Calculated properties

According to PET-OMat-S (machine-learned potential), In5P2As3 (I-4m2) has a bulk modulus of 52 GPa.
According to r2SCAN, Au4In3SbSn2 (P3m1) has a volume of 23.9 Å³/atom.
According to PET-OMat-S (machine-learned potential), Co3MoW2 (Pmm2) has a volume of 13.3 Å³/atom.
According to MACE-MPA-0 (machine-learned potential), MnPd2 (Cmcm) (remark: not the ground state) has a volume of 15.4 Å³/atom.
At the revTPSS level, F6TiY (Fm-3m) shows a density of states within about 0.2 eV of the Fermi level of 0.909 states/eV per atom, a spin polarisation near the Fermi level of 100 % and a largest spin moment on one atom of 0.889 μB.
At the GLLB-SC level, scheelite-type strontium molybdate shows a mean electron effective mass of 3.23 m_e.
At the SevenNet-0 (machine-learned potential) level, Co2FeMnPd4 (Pmm2) shows a lowest optical phonon at the zone centre (negative if imaginary) of 72.05 cm⁻¹.
At the PBEsol level, HgZnSSe (R3m) shows an elastic constant C44 of 18.73 GPa, a Poisson's ratio (Hill average) of 0.349, a longitudinal speed of sound in a polycrystal of 3.627 km/s, a transverse speed of sound in a polycrystal of 1.746 km/s and an elastic Debye temperature of 203.2 K.
According to MACE-MPA-0 (machine-learned potential), Co4Ir3Pt (P4mm) has a volume of 13.0 Å³/atom.
According to rev-vdW-DF2, HfSnTe4 (C2/m) has a formation energy of -0.43 eV/atom.
At the DD-r2SCANH level, C4H6N2Te2Ge (Pmmn) shows a calculated band gap of 5.26 eV.
According to optB88-vdW, Au2Ba3OSr (P1) (remark: doubtful: it includes the strain energy of another functional's geometry) has an energy relative to the Immm order of 25.98 meV/atom.
According to PBEsol+DMFT, MnLi2SiTe4 (I-42m) (on the lattice of MgLi2SiTe4) has a largest lasting moment of a d shell in the paramagnet of 4.800 μB and a largest instantaneous moment of a d shell of 4.822 μB.
According to PBEsol+DMFT, Ca2CuF8 (C2/m) (biaxial ε∥ = +1%, (010) plane) has a largest lasting moment of a d shell in the paramagnet of 0.853 μB, a largest instantaneous moment of a d shell of 1.278 μB and a mass enhancement of the quasiparticles of 3.075.
According to PBEsol, AlAsIn2P2 (Cm) (keeping the In2GaP2As lattice) has a shear modulus (Hill average) of 34.18 GPa, a Young's modulus (Hill average) of 88.09 GPa, a Poisson's ratio (Hill average) of 0.289, a longitudinal speed of sound in a polycrystal of 5.072 km/s and a transverse speed of sound in a polycrystal of 2.765 km/s.
At the HSE06 level, Cd6PbS3Te4 (R3m) shows a calculated band gap of 0.62 eV.
According to HSE06, BiFeO3 (R-3c) has a largest spin moment on one atom of 4.249 μB. In the lab, BiFeO3 (perovskite, R3c) shows an ordered moment of 3.7 μB (for Fe, neutron diffraction).
At the r2SCAN level, SiW2 (P-31m) (biaxial ε∥ = +2%, (0001) plane) shows a lattice constant a of 5.957 Å, a lattice constant c of 5.264 Å, a density of 12.19 g/cm³, a mean distance to the nearest neighbour of 2.437 Å, a shortest distance from W to its first shell of neighbours of 2.415 Å and a longest distance from W to its first shell of neighbours of 2.501 Å.
At the SCAN level, Cr2PPtW (P4/mmm) shows a density of states within about 0.4 eV of the Fermi level of 0.909 states/eV per atom and a largest spin moment on one atom of 2.901 μB.
According to PBEsol, Co5Ir (P4/mmm) (biaxial ε∥ = -1%, (001) plane) has a volume of 11.0 Å³/atom.
At the HSE06 level, CdHgMgS3 (C222) shows an energy relative to the Imm2 order of 0.215 meV/atom.
At the PET-OMAD-S (machine-learned potential) level, AlPd2Y (P63/mmc) (biaxial ε∥ = +1%, (0001) plane) shows a volume of 18.4 Å³/atom.
At the r2SCAN+rVV10 level, MoSe2Te4Ti2 (P3m1) shows a formation energy of -0.64 eV/atom.
According to PET-OMAD-S (machine-learned potential), α-vanadium pentoxide (Pmmn) (shear strain of +0.75% between the [010] and [001] directions) has an energy relative to the unstrained cell of 0.077 meV/atom and a shear stress of 0.227 GPa.
According to HSE06, Br2Cl4Pb3 (P-3m1) has a lattice constant a of 5.012 Å, a lattice constant c of 12.61 Å, a density of 5.591 g/cm³ and a mean distance to the nearest neighbour of 3.022 Å.
According to r2SCAN, InNi2Pd (P4/mmm) has a net magnetic moment of 0.21 μB/atom.
At the r2SCAN level, Br2I2Sn (C2/c) shows a mean electron effective mass of 0.92 m_e.
According to HISS+SOC, Cd3S2Te2Zn (R3m) (biaxial ε∥ = +0.5%, (0001) plane) has a calculated band gap of 0.99 eV.
At the HISS+SOC level, Mg2AgF5 (Cmcm) (+2% biaxial strain in the (001) plane, other dimensions held) shows a calculated smallest direct gap of 5.288 eV, an energy relative to the unstrained cell of 5.346 meV/atom and a mean in-plane stress, positive in tension of 3.260 GPa.
At the r2SCAN level, Rb2CuPo2 (Ibam) (+1.5% biaxial strain in the (001) plane, other dimensions held) shows a mean distance to the nearest neighbour of 3.103 Å, a shortest distance from Po to its first shell of neighbours of 2.720 Å and a longest distance from Po to its first shell of neighbours of 2.720 Å.
At the r2SCAN level, Hf4Ir (Ibam) shows a calculated band gap of 0.00 eV.
At the LDA level, AuCd6 (R-3) (remark: doubtful: it relaxed to a cell whose proportions differ from the given one's by over 8%) shows a volume of 19.1 Å³/atom.